Simulation summary

dissociative electron ionisation of an isolated SiCl2Br2 molecule giving neutral SiCl2Br, Br⁺ and 2 outgoing electrons | ωB97M-V//ωB97X-D3(BJ) (remark: not checked against measurements) | thermodynamic energy threshold E_thr at 0 K 15.56 eV
dissociative attachment process e + VI2 → I⁻ + VI in the gas phase | B2GP-PLYP-D3(BJ)//ωB97X-D3(BJ) (remark: not checked against measurements) | thermodynamic energy threshold E_thr at 0 K 0.48 eV
electron-induced dipolar dissociation (DD) of an isolated WF molecule into W⁺ and F⁻ | r2SCAN-D4//ωB97X-D3(BJ) (remark: not checked against measurements; includes a large, rough spin-orbit shift) | thermodynamic energy threshold E_thr at 0 K 10.06 eV
ion-pair production in the gas phase (e + SnFBr3 → SnBr3⁺ + F⁻ + e) | PBE0-D3(BJ)//ωB97X-D3(BJ) (remark: not checked against measurements) | thermodynamic energy threshold E_thr at 0 K 9.39 eV
Cl-loss channel forming CHFI⁻ in DEA to gaseous CHFClI | r2SCAN-D4//ωB97X-D3(BJ) (remark: not checked against measurements) | thermodynamic energy threshold E_thr at 0 K 1.87 eV
ion-pair production in the gas phase (e + InFI2 → InFI⁺ + I⁻ + e) | B2GP-PLYP-D3(BJ)//ωB97X-D3(BJ) (remark: not checked against measurements) | thermodynamic energy threshold E_thr at 0 K 7.69 eV
gas-phase dissociative electron attachment e⁻ + TeMe(SMe) → Te(SMe) + CH3⁻ | PBE0-D3(BJ)//ωB97X-D3(BJ) (remark: not checked against measurements) | thermodynamic energy threshold E_thr at 0 K 2.17 eV
dissociative electron attachment to gas-phase CF3CH=CHF giving F⁻ + CHFCHCF2, parent molecule: (E)-1,3,3,3-tetrafluoropropene | B2GP-PLYP-D3(BJ)//ωB97X-D3(BJ) (remark: not checked against measurements) | thermodynamic energy threshold E_thr at 0 K 1.57 eV